Computed values

Ti₄Ru₅Ge [P4/mmm], (101) surface, 11.9 Å film
functional: hybrid DFT (HSE06)
calculated band gap: 0.00 eV

Ag₇Cu₂ [P1̄], (100) surface, 9.3 Å film
functional: hybrid DFT (HSE06)
calculated band gap: 0.00 eV